Simulation summary

With r2SCAN, we obtain for yttrium titanium oxide (Y3TiO6) (space group No. 189) ((0001)-plane biaxial strain: +1%) a strain normal to the (0001) plane of -0.737 %.
With PBE, we obtain for alpha-GaPO4 (space group P3121) (-1.5% biaxial strain in the (0001) plane) a strain normal to the (0001) plane of 0.753 %.
Calculations on hexagonal tungsten mononitride (space group No. 187) ((0001)-plane biaxial strain: +1%) with PBEsol yield a strain normal to the (0001) plane of -0.752 %.
With r2SCAN, we obtain for vanadium niobium nitride (V2NbN3) (space group No. 174) ((0001)-plane biaxial strain: +2.25%) a strain normal to the (0001) plane of -0.864 %.
With PBE, we obtain for wurtzite cadmium selenide ((0001)-plane biaxial strain: +2.4%) a strain normal to the (0001) plane of -1.988 %.
With PBE, we obtain for ordered Ge0.5Si4.5C (space group No. 156) ((0001)-plane biaxial strain: +2.25%) a strain normal to the (0001) plane of -0.849 %.
With PBE+D3(BJ), we obtain for BiSb3Se2Te4 (space group No. 160) ((0001)-plane biaxial strain: +1%) a strain normal to the (0001) plane of -1.129 %.
Calculations on SbVSe4 (space group No. 187) ((0001)-plane biaxial strain: -1%) with PBE+D3(BJ) yield a strain normal to the (0001) plane of 0.621 %.
Calculations on CsLuS2 (space group P63/mmc) (-3% biaxial strain in the (0001) plane) with PBEsol yield a strain normal to the (0001) plane of 1.582 %.
With PBEsol, we obtain for the Nd-Ni-Pd-Al compound NdNiPdAl3 (space group No. 194) ((0001)-plane biaxial strain: -1%) a strain normal to the (0001) plane of 0.635 %.
With PBE+D3(BJ), we obtain for ordered MoS0.5Se1.5 (space group No. 187) ((0001)-plane biaxial strain: -1.5%) a strain normal to the (0001) plane of 0.601 %.
Calculations on TiNbC (space group P3m1) (-1% biaxial strain in the (0001) plane) with PBE yield a strain normal to the (0001) plane of 0.499 %.
Calculations on niobium tungsten molybdenum selenide (NbW2MoSe8) (space group No. 187) ((0001)-plane biaxial strain: -1.5%) with PBE+D3(BJ) yield a strain normal to the (0001) plane of 0.611 %.
Calculations on tantalum tungsten molybdenum carbide (TaW2Mo3C6) (space group No. 156) ((0001)-plane biaxial strain: -0.75%) with r2SCAN yield a strain normal to the (0001) plane of 0.275 %.
Calculations on Ge3Hf3N8 (space group P-6) (+2% biaxial strain in the (0001) plane) with PBEsol yield a strain normal to the (0001) plane of -1.195 %.
With PBE+D3(BJ), we obtain for W2Mo2S7Te (space group P3m1) (+1.5% biaxial strain in the (0001) plane) a strain normal to the (0001) plane of -0.491 %.
With rev-vdW-DF2, we obtain for PbSi2C2Sn (space group No. 156) ((0001)-plane biaxial strain: -1.5%) a strain normal to the (0001) plane of 0.175 %.
With PBE, we obtain for platinum nickel silicide (PtNi3Si4) (space group No. 146) ((0001)-plane biaxial strain: -1.5%) a strain normal to the (0001) plane of 1.931 %.
With PBE, we obtain for Mg3CdZn2O6 (space group P3m1) (-1% biaxial strain in the (0001) plane) a strain normal to the (0001) plane of 0.953 %.
Calculations on InGaPAs (space group No. 160) ((0001)-plane biaxial strain: +1.2%) with LDA yield a strain normal to the (0001) plane of -0.635 %.
With r2SCAN+rVV10, we obtain for h-boron nitride (space group No. 194) ((0001)-plane biaxial strain: +3%) a strain normal to the (0001) plane of 0.631 %.
Calculations on wurtzite magnesium telluride ((0001)-plane biaxial strain: -0.5%) with PBE yield a strain normal to the (0001) plane of 0.415 %.
Calculations on lithium nickel manganese oxide (Li2NiMn3O8) (space group No. 166) ((0001)-plane biaxial strain: +1%) with PBE (remark: not the ground state) yield a strain normal to the (0001) plane of -0.691 %.
Calculations on GeSb2Te4 (space group R-3m) (+2.4% biaxial strain in the (0001) plane) with PBEsol yield a strain normal to the (0001) plane of -3.364 %.
Calculations on cadmium manganese oxide (CdMnO2) (space group No. 166) ((0001)-plane biaxial strain: -1.2%) with PBE yield a strain normal to the (0001) plane of 1.242 %.
With PBE, we obtain for ordered Ge1.5Si1.5N4 (space group No. 166) ((0001)-plane biaxial strain: +0.5%) a strain normal to the (0001) plane of -0.140 %.
Calculations on Li2ZrTeO6 (space group No. 146) ((0001)-plane biaxial strain: +0.8%) with PBE yield a strain normal to the (0001) plane of -0.584 %.
Calculations on molybdenum niobium selenide (MoNbSe4) (space group No. 187) ((0001)-plane biaxial strain: -0.8%) with PBE+D3(BJ) yield a strain normal to the (0001) plane of 0.314 %.
Calculations on NbSi7C8 (space group P3m1) (+1.5% biaxial strain in the (0001) plane) with PBEsol yield a strain normal to the (0001) plane of -0.402 %.
With PBE+D3(BJ), we obtain for TiS2 (space group P-3m1) (-1.5% biaxial strain in the (0001) plane) a strain normal to the (0001) plane of 0.610 %.
With PBE, we obtain for Hf3Zr2N5 (space group R-3m) (+1% biaxial strain in the (0001) plane) a strain normal to the (0001) plane of -0.875 %.
Calculations on gallium aluminum oxide (GaAlO3) (space group No. 161) ((0001)-plane biaxial strain: +0.75%) with PBEsol yield a strain normal to the (0001) plane of -0.466 %.